Calculated properties

With ωB97X-D3(BJ), we obtain for gaseous SiCl3(dmae)⁺ (doublet, cation of: trichloro(2-dimethylaminoethoxy)silane) a smallest angle between Si–Cl and Si–N bonds at the same Si atom of 78 degrees, a widest angle at silicon between Si–Cl and Si–N bonds of 132 degrees, a smallest angle between Si–Cl and Si–O bonds at the same Si atom of 106 degrees, a widest angle at silicon between Si–Cl and Si–O bonds of 110 degrees and a N-Si-O bond angle of 31 degrees.